Formula & System & Functional & Remark & Result \\
\hline
NH2/NH-terminated amorphous Si3N4 (4.3 NH2/nm², 4.3 NH/nm²) & tricarbonyl(trimethylenemethane)ruthenium adsorbed on a full inhibitor layer of methanesulfonic acid (bound by MeSO3H + NH2* → CH3SO3* + NH3; 3.4 per nm²), less one molecule per cell,, lateral cell area: 1.16 nm² & r2SCAN+rVV10 & not checked against measurements; one patch of a glass that a learned potential made; the slab has a lower form & adsorption energy of the intact molecule, negative when bound -0.67 eV \\
tetragonal (P42/nmc) HfO2 with Zr on 25% of the cation sites, with the dopants filling adjacent cation planes in turn, normal to the polar phase's c axis & stress-free, Hf24Zr8O64 cell & r2SCAN+rVV10 & not checked against measurements & mean optical dielectric constant 4.85 \\
gas-phase reaction Ru(C2H5)Cp(CO)2 + SiF(OSiH3)3 → RuCpF(CO)2 + Si(OSiH3)3(CH2CH3) & second reactant: a molecular model of a fluoride; surface modeled: silica & PW6B95-D3(BJ)//ωB97X-D3(BJ) & not checked against measurements & Δ_rH(298 K) 131.7 kJ/mol \\
gaseous CFBrI2 & name: bromofluorodiiodomethane & PBE0-D3(BJ)//ωB97X-D3(BJ) & - & IE_v 9.19 eV \\